Computed values

[PBEsol ΔSCF on HSE06 geometries] SiO2 on Si(001) under 1.5% biaxial tension, Si atom (bonded to 1 H at 1.46 Å, 1 O at 1.64 Å and 2 Si at 2.35 to 2.36 Å; 0.7 Å into the Si from the interface) in a stack (remark: atoms' shifts narrowly missed their lab check; one small model of the interface; the frozen core made Si's shifts 12% too large in test molecules): core-level shift (CLS) of Si 2p from its mean binding energy at interior sites of the silicon layer = 0.80 eV, Si 2p BE shift due to initial-state effects, relative to the average BE inside the Si = 0.20 eV, final-state term of ΔEB(Si 2p) relative to the mean line in the Si interior = 0.60 eV